DFT results

r2SCAN gives GaZnLuO₄ (space group P2/m, No. 10) a bulk modulus B of 175 GPa.

r2SCAN gives SnLa₂Te (space group I4₁/amd, No. 141) a bulk modulus B of 51 GPa.

r2SCAN predicts that SmV2O6(IO3) (space group Pbcm) has a bulk modulus B of 89 GPa.

r2SCAN gives Nb5Rh (space group C2/m) a bulk modulus B of 195 GPa.

r2SCAN gives Sc2(SO4)3 (space group R-3) a bulk modulus B of 33 GPa.

r²SCAN+U+rVV10 predicts that CuGa₂Se₄O₁₂ (space group P2₁/c, No. 14) has a bulk modulus B of 31 GPa.

r2SCAN predicts that ZrAgKTe₃ (space group P2₁/m, No. 11) has a bulk modulus B of 25 GPa.

r²SCAN+U gives CoBaTeO₆ (space group P312, No. 149) a bulk modulus B of 104 GPa.